DFT results

[ωB97M-V//ωB97X-D3(BJ)] the gas-phase dissociative electron attachment e⁻ + Hf(OMe)4(AsH3) → Hf(OMe)3(AsH3) + OCH3⁻ (remark: not checked against measurements): thermodynamic threshold (T = 0 K) = 3.62 eV
[PBEsol] Σ9 (114)[1-10] symmetric tilt grain boundary in rock-salt TiC (remark: not checked against measurements): grain-boundary energy, γGB = 1.808 J m-2